DFT results

Within rVV10, V(S)^0 (site 1 of 3) in rhombohedral platinum sesquisulfide in R-3m, no. 166 (30-atom simulation cell) is found to have a DOS near EF (about ±0.4 eV) of 0.378 states/eV per atom.
Sc substituting for Ca (site 3 of 3) in SrCa3Cu4 in P3m1 (1 in 12) was studied in HSE06, where its energy of substitution equals 0.53 eV.
the (100) orthorhombic In2Sn5 surface in Immm, no. 71 (t_film = 5.0 Å) was studied in HSE06 (remark: doubtful: it includes the strain energy of another functional's geometry), where its surface energy σ equals 0.35 J m-2.
Within HSE06, the (100) orthorhombic Sc5AsSe4 surface in Immm, no. 71 (t_film = 3.8 Å) (remark: doubtful: it includes the strain energy of another functional's geometry) is found to have a surface energy σ of 0.89 J m-2.
The (10-10) surface of Ru5Rh in R32 (6.7 Å film) was studied in HSE06 (remark: doubtful: it includes the strain energy of another functional's geometry), where its surface energy σ equals 3.59 J m-2.
An ultrathin sheet of γ-palladous chloride (4-layer-thick film) was studied in r2SCAN+rVV10, where its cleaving energy equals 0.30 J m-2.
Within PBEsol, V(Sc)^0 (14-fold site) in tetragonal Mg5Sc3 in I4/mmm, no. 139 (32-atom simulation cell) is found to have a DOS near EF (about ±0.4 eV) of 0.882 states/eV per atom.
Within r2SCAN, the (001) tetragonal LaRh4In6 surface in I-42m, no. 121 (t_film = 14.9 Å) is found to have a DOS near EF (about ±0.2 eV) of 0.497 states/eV per atom.